Simulation summary

According to HISS, the NiSn2 (010) surface (Pnma) (film thickness 6.0 Å) has a calculated band gap of 0.00 eV. According to HISS, the Al3NiSc3Si2 (10-10) surface (P-62m) (film thickness 5.7 Å) (remark: doubtful: it includes the strain energy of another functional's geometry) has a surface energy of 1.54 J/m2. According to LDA, GaAl3AsPSb2 (Cm) has a hole mass (harmonic mean over directions) of 0.180 m_e, a shear modulus (Hill average) of 38.47 GPa, a Young's modulus (Hill average) of 96.72 GPa, a highest zone-centre vibration of the computed cell of 415.7 cm⁻¹, a Poisson's ratio (Hill average) of 0.257 and a Vickers hardness (empirical estimate) of 5.810 GPa. At the HISS level, the (001) surface of AgIn4 (I4/m) (7.3 Å film) (remark: doubtful: the cell's symmetry or starting geometry may have kept it from a lower structure) shows a density of states within about 0.2 eV of the Fermi level of 0.401 states/eV per atom. At the vdW-DF-cx level, ordered LaSe0.75S1.25 (P1) (remark: doubtful: the gap is so narrow that the bands may be inverted) shows a mean electron mass of 0.42 m_e. At the PET-MAD-S 1.6 (machine-learned potential) level, a neutral vacant Pt site in GaLaNPt (P4/nmm) (pure-element reservoirs, 32-atom supercell) shows a defect formation energy of 2.10 eV. At the GGA-PBEsol level, the C3Cr2Ta2 (001) surface (C2/m) (film thickness 9.7 Å) shows a work function of 4.31 eV. At the HSE level, the AgBSe2 (110) surface (I-42d) (film thickness 10.0 Å) shows a calculated band gap of 2.56 eV. According to r2SCAN+rVV10, Li substituting for Cu in Cu2LaO4Sb2Se2 (I4/mmm) (1/8 substitution) has a density of states within about 0.4 eV of the Fermi level of 0.261 states/eV per atom. According to r²SCAN, In substituting for Ga in ordered Ga0.25Al0.75P0.75Sb0.25 (P3m1) (1/4 substitution) has a lattice constant a of 3.998 Å, a lattice constant c of 13.20 Å, a mean distance from the doped site to its 4 nearest neighbours of 2.542 Å and a change in volume per atom of 1.459 %. According to r²SCAN, a neutral vacant Cu site (site 1 of 2) in Cu2NiPt (I-4m2) (32-site supercell) has a density of states within about 0.4 eV of the Fermi level of 0.755 states/eV per atom, a spin polarisation near the Fermi level of -53.82 %, a net spin moment of the cell of 7.834 μB and a largest spin moment on one atom of 0.827 μB. At the GGA-PBEsol level, the Al4Cu2Ir2Ru (100) surface (I-4m2) (film thickness 6.1 Å) shows a surface energy of 0.92 J/m2. According to TPSS, Bi substituting for Sn in Mg7Sn (I4/mmm) (1/9 substitution) (remark: doubtful: it includes the strain energy of another functional's geometry) has a substitution energy of 0.13 eV. At the GGA-PBEsol level, Zr2Fe2In (P4/mbm) shows a lattice constant a of 7.088 Å and a lattice constant c of 3.380 Å. According to GGA-PBEsol, Ga substituting for Mn in AgMnSe2 (R3m) (1/7 substitution) (remark: not the ground state) has a substitution energy of -0.32 eV. According to HSE, the Ge4Ti6Zr (0001) surface (R-3m) (film thickness 7.0 Å) (remark: doubtful: it includes the strain energy of another functional's geometry) has a surface energy of 1.94 J/m2. At the WC level, the AgSnY (10-10) surface (P63mc) (film thickness 8.1 Å) (remark: doubtful: it includes the strain energy of another functional's geometry) shows a surface energy of 1.49 J/m2. At the PET-MAD-S 1.6 (machine-learned potential) level, a neutral In-on-Bi antisite in Bi2InSe4I (C2/m) (24-atom cell, from the pure elements) shows a defect formation energy of 0.18 eV. According to r²SCAN, the (100) surface of Pd4Au3Sn (I4/mmm) (4.2 Å film) has a work function of 4.91 eV. According to HSE, ordered ZnS0.125Se0.125Te0.75 (Pmm2) has a calculated widest gap near the Fermi level of 1.950 eV and a calculated gap between filled and empty levels of 1.950 eV. At the r2SCAN+D3(BJ)-ATM level, the PRu2SiSr (100) surface (I4mm) (film thickness 4.1 Å) shows a surface energy of 2.00 J/m2. At the r²SCAN level, the (001) surface of ZrMoSi (Pnma) (8.2 Å film) shows a work function of 4.10 eV. At the r²SCAN level, Ag substituting for In (site 2 of 2) in monoclinic InVO4 (C2/m) (1 in 4) shows a net spin moment of the cell of 2 μB and a largest spin moment on one atom of 0.785 μB. At the PET-OMAD-S (machine-learned potential) level, Pd2AuZn6 (P-62m) shows a bulk modulus of 119 GPa.